{"formula": "freestanding anatase (I41/amd) TiO2 (112) slab with 6 cation layers", "case": "with 1 NH3 taken up on each face per 29 Å² cell", "xc": "r2SCAN+rVV10", "remark": "not checked against measurements", "in-plane surface stress τ in the direction of the 5.34 Å cell vector (positive in tension) [N/m]": -1.86, "surface stress ⊥ 5.34 Å cell edge (+ tensile, − compressive) [N/m]": 0.60, "magnitude of the surface stress fxy (x along the 5.34 Å cell edge) [N/m]": 0.40}